Compound	Case	Functional	Remark	Result
a free-standing (101) film of 10 cation layers cut from polar orthorhombic (Pca21) Hf0.5Zr0.5O2	polar axis c, Hf and Zr in alternate planes, bare	r²SCAN+rVV10	the same calculation in HSE06 missed its lab check; the k-mesh can miss a band edge	ionization energy from the bulk VBM at the positive polar surface 5.25 eV; ionization energy from the bulk VBM at the negative polar surface 8.01 eV
isolated slab with 16 metal-atom layers built from bulk P42/nmc ZrO$_2$ in the (100) orientation	indices based on a 3.6 × 3.6 × 5.2 Å unit cell, bare surfaces	r²SCAN+rVV10	the same calculation in HSE06 missed its lab check; the k-mesh can miss a band edge	average bulk-referenced IP of the two surfaces 6.17 eV
unsupported monoclinic θ-Al$_2$O$_3$(001) film (C2/m, 6 cation layers)	11.8 × 2.9 × 5.6 Å cell setting, 2×1 lateral supercell, uptake of 2 HCl per 34 Å² of each surface	one-shot HSE06 on r²SCAN+rVV10 orbitals and geometries	this method missed its lab check; sensitive to the arrangement of H; the k-mesh can miss a band edge	average bulk-referenced IP of the two surfaces 9.12 eV
isolated slab with 2 metal-atom layers built from bulk P42/nmc HfO$_2$ in the (101) orientation	planes indexed using lattice constants 3.6, 3.6, 5.2 Å, after adsorption of 4 H$_2$O on each face of the 45 Å² cell	r²SCAN+rVV10	the same calculation in HSE06 missed its lab check; it may have no barrier to the lower form; sensitive to the arrangement of H; only metastable; the k-mesh can miss a band edge	average bulk-referenced IP of the two surfaces 5.88 eV